Simulation summary

In the lab, undoped GaN (hexagonal, P63mc) shows a band gap of 3.4 eV. With vdW-DF-cx, we obtain for neutral H at an interstitial site (H$_\text{i}$) in wurtzite GaN (36-atom cell) a calculated widest gap in the density of states around E$_F$ of 1.815 eV and a calculated HOMO-LUMO energy gap ΔE$_{HL}$ of 0.000 eV.
With r2SCAN+D3(BJ)-ATM, we obtain for Sb replacing Zn (Sb$_\text{Zn}$) (site 1 of 2) in Cd1 Hg1 Se2 Te2 Zn2 [Pm] (25% Sb) a calculated widest gap in the density of states around E$_F$ of 0.324 eV and a calculated HOMO-LUMO energy gap ΔE$_{HL}$ of 0.000 eV.
Calculations on N4 Na1 Sc1 Zn4 [P2/m] with GGA-PBEsol yield a calculated widest gap in the density of states around E$_F$ of 0.865 eV and a calculated HOMO-LUMO energy gap ΔE$_{HL}$ of 0.865 eV.
Calculations on Ca2 H1 N1 [P$\bar{3}$m1] with GGA-PBE yield a calculated widest gap in the density of states around E$_F$ of 1.697 eV and a calculated HOMO-LUMO energy gap ΔE$_{HL}$ of 1.697 eV.
With HSE06 hybrid DFT, we obtain for a neutral S-on-Se antisite in MgCdSSe [P3m1] (36-atom cell) a calculated widest gap in the density of states around E$_F$ of 2.509 eV and a calculated HOMO-LUMO energy gap ΔE$_{HL}$ of 2.509 eV.
With RPBE, we obtain for TiSiO4 [P2] a calculated widest gap in the density of states around E$_F$ of 3.845 eV and a calculated HOMO-LUMO energy gap ΔE$_{HL}$ of 3.845 eV.
Calculations on Li replacing Hg (Li$_\text{Hg}$) in Cd1 Hg1 S2 [R3m] (1 in 7) with GGA-PBE yield a calculated widest gap in the density of states around E$_F$ of 0.558 eV and a calculated HOMO-LUMO energy gap ΔE$_{HL}$ of 0.000 eV.
With PBE0@PBE, we obtain for a neutral Mg antisite on the Zn site (Mg$_\text{Zn}$) in Cd1 Mg1 O3 Zn1 [Cm] (under +1% of biaxial strain in the (11-20) plane, 24-atom cell) a calculated widest gap in the density of states around E$_F$ of 3.470 eV and a calculated HOMO-LUMO energy gap ΔE$_{HL}$ of 3.470 eV.